DFT results

Ag3Al (space group #12); DFT-LDA; density of states within about 0.4 eV of the Fermi level 0.281 states/eV per atom
YPdGe2 (space group #12); hybrid DFT (HSE06); density of states within about 0.4 eV of the Fermi level 0.281 states/eV per atom
Ba2Zn2AsSbF2 (space group #99), neutral Sb vacancy, calculated in a cell of 32 atoms; DFT (r2SCAN); mean outward shift of the defect site's first shell of neighbours -0.224 Å; largest shift of a host atom 0.227 Å
InMnI3(001) (space group #12), film 10.6 angstroms in thickness; optB88-vdW (remark: not the ground state); electron affinity 4.14 eV